Calculated properties

## TaW₆Al (space group P4/mmm), Si substitutional on Al, substituted fraction x = 1/4
r²SCAN+D3(BJ)-ATM results
near-Fermi-level density of states (DOS, window half-width ≈ 0.4 eV): 0.640 states/eV per atom

## CdHgZn3Te5 (space group R3m), Br substituting for Te (site 1 of 5), 1 in 20
r2SCAN meta-GGA results
unit cell dimension a: 4.470 angstrom
unit cell dimension c: 54.63 angstrom
mean dopant–neighbour distance over the 4 closest atoms: 2.848 angstrom
volumetric strain based on volume per atom: 0.970 %

## A15 V₃Co, Ge substitutional on Co, substituted fraction x = 1/8
HSE06 hybrid DFT results
substitution energy E_sub: -0.73 eV

## HfAuN (space group I4/mmm)
mBEEF results
remark: doubtful: it includes the strain energy of another functional's geometry
formation energy: -1.26 eV/atom

## ScPt₃Ga₃ (space group R-3), (10-11)-oriented surface, film thickness 11.0 Å
r²SCAN+rVV10 results
electron work function: 4.50 eV

## RuCo2Ni3Al6 (space group P2/m), In substituting for Al (site 2 of 3), 8.33% In
GGA-PBEsol results
unit cell dimension a: 6.361 angstrom
cell parameter along the b axis: 2.966 angstrom
unit cell dimension c: 8.107 angstrom
mean dopant–neighbour distance over the 14 closest atoms: 2.735 angstrom
volumetric strain based on volume per atom: 2.495 %

## NiCuIn₃ (space group P3m1), Zn substitutional on In (next to 3 Cu, 6 In and 2 Ni), substituted fraction x = 1/18
r2SCAN meta-GGA results
near-Fermi-level density of states (DOS, window half-width ≈ 0.4 eV): 0.232 states/eV per atom

## W2Ga2Al7 (space group C2/m), (010) surface, 4.1 Å film
r2SCAN meta-GGA results
near-Fermi-level density of states (DOS, window half-width ≈ 0.2 eV): 0.825 states/eV per atom

## MgBeSn2As4 (space group I-4), (100) surface, 11.6 Å film
r²SCAN+D3(BJ) results
VBM depth below vacuum: 4.80 eV

## Zr₃Nb₂Sn₃ (space group P6₃/mcm), neutral Sn interstitial, simulation box of 32 atoms
GGA-PBEsol results
near-Fermi-level density of states (DOS, window half-width ≈ 0.4 eV): 0.578 states/eV per atom

## Bi2Se3O10 (space group C2/c), Cd substituting for Bi, 1 in 4
HSE06 hybrid DFT results
unit cell dimension a: 15.76 angstrom
cell parameter along the b axis: 7.845 angstrom
unit cell dimension c: 8.058 angstrom
mean dopant–neighbour distance over the 7 closest atoms: 2.420 angstrom
volumetric strain based on volume per atom: -0.938 %

## Ru₂RhCo₂Al₅ (space group Pm)
r2SCAN meta-GGA results
near-Fermi-level density of states (DOS, window half-width ≈ 0.4 eV): 0.408 states/eV per atom
energy relative to the composition-weighted average of Ru₃Co₂Al₅ and Rh₃Co₂Al₅ in their P2/m forms: -22.88 meV/atom